Computed values

Crystal, Symmetry, System, Theory, Remark, Result
Rb₂K₂Ag₂AsP, "Pm, no. 6", -, LDA, -, effective mass of electrons 0.33 mₑ
Ga₃As₂Sb, "Cmc2₁, no. 36", -, r2SCAN, without LO-TO splitting, top zone-centre optical mode 258 cm-1
TaV₃C₄, "Pm3̄m, no. 221", -, PBEsol, -, longitudinal acoustic velocity (polycrystalline average) 8.659 km s⁻¹; transverse elastic wave velocity in the polycrystal 5.218 km s⁻¹; θD from elastic constants 813.7 K
AuSb, "P6₃/mmc, no. 194", -, vdW-DF2, -, mean atomic volume 28 Å³/atom
Sr₂Ga₂Al₂TeS₇, "Cm, no. 8", uniaxial [100] strain of +2.4%, r2SCAN0, -, computed band gap 4.7 eV
TiIr, Cmmm, -0.75% biaxial strain in the (001) plane, r2SCAN, -, lowest zone-center optical phonon frequency (negative if imaginary) 102.5 cm-1
Zr₂AgAuZn₂, "P6̄m2, no. 187", at a pressure of 2.5 GPa, HISS, without LO-TO splitting, top zone-centre optical mode 249 cm-1
BeZn₃S₄, "I4̄2m, no. 121", -, r2SCAN, -, ρ_calc 3.816 g/cm³; mean nearest-neighbour (NN) spacing 2.204 Å; lattice parameter a 5.261 Å; c-axis length 10.48 Å; shortest interatomic distance involving Zn 2.322 Å